Q: What does DFT (r2SCAN) give for the (001) surface of Mn3B (space group P42/n)?
A: The workfunction is 4.7 eV.

Q: What does r2SCAN+rVV10 give for Zr$_3$Pd$_3$CdAs$_2$ (space group Imm2, #44)?
A: The mean atomic volume is 20 Å³ per atom.

Q: What does r2SCAN+rVV10 give for MgBe2Se3 (space group Imm2)?
A: The formation energy is -1.1 eV/atom.

Q: What does hybrid DFT (HSE06) give for CdZnO2 (space group I-42d)?
A: The mean atomic volume is 14 Å³ per atom.

Q: What does band alignment in G0W0 (on r2SCAN's bands) give for the (001) surface of Sr4Nd4Ga3AlO16 (space group C2) (against: CdTe) (remark: 4f levels left out)?
A: The G₀W₀ CBO vs. CdTe is 4.67 eV, the one-shot GW hole barrier ΔE$_v$ from CdTe is -0.52 eV and the lower of the electron and hole barriers from CdTe (G0W0) is -0.52 eV.

Q: What does DFT (r2SCAN) give for CaNiBN (space group P4/nmm, #129)?
A: The shear modulus G is 80 GPa and the elastic modulus is 202 GPa.

Q: What does r2SCAN+rVV10 give for alacranite (As$_8$S$_9$)?
A: The formation energy is -0.2 eV/atom.

Q: What does r2SCANh give for NbCu$_3$Po$_4$ (space group P-43m, #215)?
A: The mean atomic volume is 28 Å³ per atom.

Q: What does r2SCAN+D4 give for a (10-10) slab of Au$_5$Bi$_2$Sb$_4$ (space group P-3m1, #164)?
A: The surface energy is 0.5 J/m².

Q: What does DFT (r2SCAN) give for Hf$_2$CuAl$_9$ (space group P4/mmm, #123)?
A: The shear modulus G is 48 GPa and the elastic modulus is 126 GPa.

Q: What does DFT (r2SCAN) give for Ce$_7$Y$_2$Pt$_2$Pa$_2$O$_{24}$ (space group Cm, #8)?
A: The bulk elastic modulus is 185 GPa.

Task: estimate the r2SCAN+rVV10 result for Cs$_4$MgCd$_5$Te$_8$ (space group I222, #23).
Answer: shear modulus G 11 GPa and elastic modulus 27 GPa

Task: estimate the DFT-PBEsol result for NaLa$_2$Th$_2$Os (space group P-3m1, #164).
Answer: D$_{calc}$ 7.98 g/cm^3, energy relative to competing phases 206 meV per atom and total density of states (TDOS) at E$_F$ 1.26 per eV per atom

Q: What does DFT (r2SCAN) give for a (011) slab of silver(I) oxalate (space group P2$_1$/c, #14) (remark: perhaps lowered by a distortion)?
A: The surface energy is 0.5 J/m².

Q: What does DFT-PBEsol give for Ca$_5$LuGe$_3$ (space group Imm2, #44)?
A: The mean atomic volume is 29 Å³ per atom.

Q: What does DFT (r2SCAN) give for Sc$_4$AlN$_3$ (space group Cmcm, #63)?
A: The mean atomic volume is 13 Å³ per atom.

Task: estimate the a hydrogen-like model (on r2SCAN's band mass) result for La on the Ca site in Ca$_2$CdO$_3$ (space group Cmcm, #63) (remark: a hydrogen-like estimate).
Answer: deepest defect level from the nearest band edge (HSE06) 0.07 eV and La donor level below the conduction band minimum (HSE06) 0.07 eV

Task: estimate the derived from HSE06, and from the study of doping limits (r2SCAN+rVV10, against HSE06's band edges) result for AgZnSeBr (space group Pca2$_1$, #29).
Answer: doping-limit window width 0.98 eV

Q: What does hybrid DFT (HSE06) give for RbLa2Ti2TaO10 (space group P21/c)?
A: The calculated minimum direct band gap is 4.08 eV.

Task: estimate the DFT (r2SCAN) result for ordered Mg$_{0.25}$Zn$_{2.75}$Pt (space group P4/mmm, #123).
Answer: D$_{calc}$ 11.21 g/cm^3, energy relative to competing phases 5 meV per atom, cohesion energy 3.00 eV/atom and total density of states (TDOS) at E$_F$ 0.20 per eV per atom

Q: What does r2SCAN+rVV10 give for a (0001) slab of PdAlTe$_2$ (space group P-3m1, #164)?
A: The workfunction is 3.7 eV.

Q: What does DFT (r2SCAN) give for the (100) surface of Mg16ReSb7N24 (space group Pm)?
A: The surface energy is 1.4 J/m².

Task: estimate the DFT (r2SCAN) result for Cr$_3$Te$_2$Se$_2$ (space group C2/m, #12).
Answer: maximum magnetic moment on an individual atom 3.39 μ_B, saturation magnetic polarisation J$_s$ 0.73 T, magnitude of the spin polarization at the Fermi level 100 % and energy of the lowest non-ferromagnetic order relative to the ferromagnetic state 28 meV per magnetic atom

Q: What does hybrid DFT (HSE06) give for CdHfTa$_2$O$_8$ (space group C2/c, #15)?
A: The formation energy is -2.9 eV/atom.